DFT-LDA gives monoclinic Ir$_{4}$AlIn$_{2}$Sn$_{3}$ (space group P2/m) (remark: doubtful: it includes the strain energy of another functional's geometry) an E$_{mix}$ (ref. Ir$_{4}$In$_{3}$Sn$_{3}$ and Ir$_{4}$Al$_{3}$Sn$_{3}$, both P2/m) of -21.41 meV atom⁻¹.